We ran r2SCAN meta-GGA on Ti2Nb2B3 (space group R-3m) and found that its density of states within about 0.2 eV of the Fermi level is 0.844 states/eV per atom.
We ran r2SCAN meta-GGA on Ru2Nb2C3 (space group C2/m) (lattice parameters set to Cr2Nb2C3 values) and found that its density of states within about 0.2 eV of the Fermi level is 0.449 states/eV per atom.
We ran r2SCAN meta-GGA on Hf4WN4 (space group I4/m) (+3.6% (100) biaxial strain, out-of-plane dimension fixed) and found that its calculated band gap is 0.0 eV.
When Ag2MnF6 (space group C2/m) is calculated with MGGAC, the net magnetic moment is 0.3 μB per atom.